We ran r²SCAN-D4//ωB97X-D3(BJ) on IrCl3(OH) → IrCl3 + OH (gas phase) (remark: not checked against measurements) and found that its BDE(0 K) is 2.82 eV. When Bi(OH) → Bi + OH (gas phase) is calculated with r²SCAN-D4//ωB97X-D3(BJ) (remark: not checked against measurements), the BDE(0 K) is 2.73 eV. When the gas-phase dissociation WOBr3 → WBr3 + O is calculated with B2GP-PLYP-D3(BJ)//ωB97X-D3(BJ) (remark: not checked against measurements), the BDE(0 K) is 7.36 eV. We ran B2GP-PLYP-D3(BJ)//ωB97X-D3(BJ) on the gas-phase dissociation VO(NH2) → V(NH2) + O (remark: not checked against measurements) and found that its BDE(0 K) is 6.49 eV.